First-principles data

Q: What does LDA give for a (110)-oriented slab of In1 Y2 Zn1 (approximately 10 Å thick, with Al on the outermost In sites)?
A: The density of states within about 0.2 eV of the Fermi level is 1.089 states/eV per atom.

Task: estimate the PBEsol result for K2 Pt1 (1 1 0) [Fm3̄m, no. 225] (t_film = 10.6 Å).
Answer: ionization potential 3.23 eV

Task: estimate the LAK result for a neutral vacant O site (Va_O) (next to 1 Ge and 2 Pd) in a sheet of Ge1 O6 Pd2 (27-site supercell).
Answer: theoretical widest gap near the Fermi level 1.151 eV and theoretical gap between filled and empty levels 1.151 eV

Task: estimate the HSE06 result for Sc substituting for Zr in a sheet of Hf2ZrS4Se2 (1 in 4).
Answer: theoretical widest gap near the Fermi level 1.783 eV and theoretical gap between filled and empty levels 0.000 eV

Task: estimate the HISS result for the (0001) surface of Sc4Rh2Ga [R-3m] (21.8 Å film).
Answer: theoretical band gap 0.00 eV

Q: What does MACE-MPA-0 (machine-learned potential) give for a Te substitutional on S (Te_S) in P1 S1 Sc4 Se2 [P2/m, no. 10] (site fraction 1/4)?
A: The substitution energy is 1.93 eV.

Q: What does HSE06 give for a neutral vacant Ca site (Va_Ca) (12-fold site) in Al1 Ca6 Zn1 [C2/m, no. 12] (32-atom supercell, referenced to the pure elements) (remark: doubtful: it includes the strain energy of another functional's geometry)?
A: The formation energy is 1.08 eV.

Task: estimate the HISS result for a freestanding sheet of B7 N4 P3 [Cm, no. 8] (2 ML).
Answer: theoretical smallest direct gap 2.208 eV

Q: What does PET-OMat-S (machine-learned potential) give for Ni7 Rh1 V8 [Imm2, no. 44]?
A: The highest zone-centre vibration of the computed cell is 308.8 cm⁻¹.

Q: What does r2SCAN+SOC give for Cu1 Pt2 Y1 (1 0 0) [I4/mmm, no. 139] (t_film = 4.1 Å)?
A: The work function is 3.72 eV.

Q: What does r2SCAN give for pyrochlore scandium pyrosilicate [Fd3̄m, no. 227]?
A: The median energy of the optical transitions is 9.894 eV.

Task: estimate the PBEsol result for Hf substituting for Sr (site 3 of 3) in Sr5CaZn6 [C2/m] (1 in 15).
Answer: density of states within about 0.4 eV of the Fermi level 0.708 states/eV per atom

Q: What does HSE06 give for Sc2 Se1 [P6₃/mmc, no. 194]?
A: The theoretical band gap is 0.00 eV.

Q: What does r2SCAN+D3(BJ)-ATM give for the (001) surface of Sc3Cu [Pnma] (9.0 Å film)?
A: The work function is 3.80 eV.

Q: What does PET-OMat-S (machine-learned potential) give for a S substitutional on Sb (S_Sb) in Ba2 Bi1 Hg1 Sb1 [Cmc2₁, no. 36] (site fraction 1/6)?
A: The substitution energy is -1.44 eV.

Task: estimate the HSE06 result for Hf2 Sc1 Zr4 (112̄0) [R3̄m, no. 166] (t_film = 7.9 Å) (remark: doubtful: it includes the strain energy of another functional's geometry).
Answer: surface energy 1.74 J/m2